B3LYP-D4/C-PCM with no outer waters gives aqueous [Cu(C5H7O2)(OH)(H2O)2] (square pyramidal, doublet, ligand bound by 2 carbonyl O; ligand, in any protonation state: acetylacetonate) a shortest bond length from Cu to the ligand's carbonyl O of 1.945 Å, a longest bond length from Cu to the ligand's carbonyl O of 1.978 Å, a Cu–O(hydroxide) bond distance of 1.907 Å, a shortest Cu–O(water) distance of 2.095 Å and a maximum Cu–O(water) bond length of 2.424 Å.